HSE06 with spin-orbit coupling where it matters, averaged at 300 K, over all directions gives BaCuSeF (space group P4/nmm) an avg. mh* at the HSE06 level of 0.92 m_e.

r2SCAN+rVV10 gives wurtzite MgS a smallest splitting between the lowest and next conduction bands near the conduction band minimum of 1.20 eV, an effective electron mass mn* in the direction of lowest mass of 0.28 m_e, an electron effective mass in the heaviest direction of 0.29 m_e, an energy separation between the CBM and the opposite-spin conduction band edge of 0.00 eV, an energy of the next band above the CBM at the same k-point, relative to the CBM of 1.28 eV and a minimum VB1–VB2 splitting over states near the VBM of 0.03 eV.

r2SCAN+rVV10 gives a (10-12)-oriented C14 Laves phase Mg2Ba surface a WF of 2.56 eV.

HSEsol predicts that Zn2Cd2Te3Se (space group C2, #5) has a volume of 29.2 Å³ per atom.